Simulation summary

According to r2SCAN+D3(BJ), C14H14N4S6 in P-1 has a formation energy of -0.04 eV atom⁻¹.